First-principles data

MACE-MPA-0 (machine-learned potential) predicts that ordered ZnHf0.5Zr0.5O3 (No. 123) (remark: without LO-TO splitting) has a highest-frequency Γ mode without LO–TO splitting of 776 cm-1.
DFT (LDA) predicts that HgTi3 (Pm-3m) (remark: without LO-TO splitting) has a highest-frequency Γ mode without LO–TO splitting of 245 cm-1.
DFT (r2SCAN) gives wurtzite GaP (P63mc) (+1.5% biaxial strain in the (0001) plane, other dimensions held) a hole effective mass (harmonic mean over directions) of 0.276 m₀, a total energy per atom referenced to zero strain of 6.166 meV/atom and an average in-plane normal stress (+ tensile, − compressive) of 3.142 GPa. When unstrained GaP (F-43m) is measured, the hole mass is 0.6 m_e (weighted average).
DFT (PBEsol) gives Al5 N2 P3 (No. 160) (remark: doubtful: it includes the strain energy of another functional's geometry) an enthalpy of formation of -0.63 eV/atom.
hybrid DFT (HSE06) gives a 2D sheet of Ge1 S1 Se1 (in-plane ε_xx = ε_yy = +0.8%) a theoretical band gap of 0.84 eV.
DFT (r2SCAN) gives Co1 Ge2 Ni3 Si2 (No. 25) (remark: doubtful: the k-mesh, or the interpolation on it, may be too coarse) a cell parameter a of 3.092 Å and a b of 3.283 Å.
MACE-MPA-0 (machine-learned potential) gives ordered Hf0.2Zr0.8S2 (No. 166) a bulk modulus B_0 of 86 GPa.
DFT (PBE) gives BaTiPCl (R3m) (remark: doubtful: it includes the strain energy of another functional's geometry) an enthalpy of formation of -1.14 eV/atom.